According to rev-vdW-DF2, CH(ads) on O-precovered Ir(111) with an O areal density of 7.8 × 10^14 cm⁻² (1.03 nm² cell) has a minimum adsorbate–surface C–Ir distance of 2.01 Å and a C–H bond length in the adsorbate of 1.10 Å.